{"formula": "a-SiO₂ (4.1 F/nm²)", "case": "etch step (*O)SiF3 + *Si-F → *O-*Si + SiF4(g) (SiF4 leaving, with a neighbour's F; once the site has reacted with 2 HF), four-coordinate Si site, Si-F = 1.56/1.57/1.57 Å and Si-O = 1.60 Å in the initial state, 1.60 Å bond dissociates, 1.45 nm² periodic cell", "xc": "r2SCAN+rVV10", "remark": "one patch of a glass that a learned potential made; one site of one small amorphous model; the surface is metastable, as it has a lower form; charges from the smooth valence density", "atoms-in-molecules charge on the reacting oxygen atom in the transition structure [e]": -1.62, "atoms-in-molecules charge on the reacting fluorine atom in the transition structure [e]": -0.84}